First-principles data

With r2SCAN ΔSCF on r2SCAN+rVV10 geometries, we obtain for a surface Hf atom (bonded to 4 O, and to O of the adsorbate; 0.7 Å below the adsorbate-free surface's top heavy atom) beside intact adsorbed AlMe2(OiPr) on clean m-HfO2(001) (adsorption density 0.95 nm⁻²) (remark: its lab check passed, but had no case like this; the surface is metastable, as it has a lower form; its calibration, in a metal, may not carry over; at best metastable, as a reacted form is lower; a bond of the surface opens; less sure for a transition metal in a compound) a Hf 4f7/2 binding energy (referenced to the vacuum level of the adsorbate-free surface, calibrated to one measured line) of 22.12 eV.